Simulation summary

## Ti2Nb2Mo2CoCu (space group P-4m2, No. 115)
WC results
remark: doubtful: it includes the strain energy of another functional's geometry
alloy formation enthalpy from the F-43m parent compounds TiNbMoCo and TiNbMoCu: 13.15 meV/atom